Compound; Case; Theory; Result
[Cr(C₂H₄NO₂)(H₂O)₄]²⁺ dissolved in water; "octahedral, quartet, ligand bound by 1 amine N and 1 carboxyl O; ligand, in any protonation state: glycinate"; ωB97M-V/SMD//B3LYP-D4 with no outer waters; "Cr IAO atomic charge 1.56 e; intrinsic atomic orbital charge on the glycinate ligand -0.36 e; IAO group charge averaged over the water ligands 0.20 e; most positive IAO partial charge among the hydrogen atoms 0.452 e; spin population ρs(Cr) 2.97"
[CrF(OH)(H₂O)₄]+ (solvent: water); spin-3/2 octahedral complex; ωB97M-V/SMD//B3LYP-D4 with no outer waters; "Cr IAO atomic charge 1.57 e; q_IAO(F ligand) -0.67 e; IAO charge on the hydroxide ligand -0.57 e; IAO group charge averaged over the water ligands 0.17 e; most positive IAO partial charge among the hydrogen atoms 0.443 e; spin population ρs(Cr) 2.87"
aqueous [CrF(OH)3(H2O)2]⁻; octahedral, quartet; ωB97M-V/SMD//B3LYP-D4 with no outer waters; "Cr IAO atomic charge 1.52 e; q_IAO(F ligand) -0.76 e; average OH ligand charge (IAO) -0.67 e; IAO group charge averaged over the water ligands 0.12 e; most positive IAO partial charge among the hydrogen atoms 0.429 e; spin population ρs(Cr) 2.88"
aqueous [CrCl2(H2O)4]⁺; octahedral, quartet; ωB97M-V/SMD//B3LYP-D4 with no outer waters; "Cr IAO atomic charge 1.42 e; mean IAO partial charge on the Cl ligands -0.59 e; IAO group charge averaged over the water ligands 0.19 e; most positive IAO partial charge among the hydrogen atoms 0.446 e; spin population ρs(Cr) 2.93"